Simulation summary

HfTiN₂ (space group R-3m, no. 166) (temperature: 1600) was studied in PET-MAD, by classical dynamics at 300 K, where its linear thermal expansion at 300 K in dynamics under a universal potential equals 9.4 10⁻⁶/K.

Within PET-MAD, by classical dynamics at 300 K, Y3TaO7 (space group C2221) (temperature: 1600) is found to have a linear thermal expansion at 300 K in dynamics under a universal potential of 10.0 10⁻⁶/K.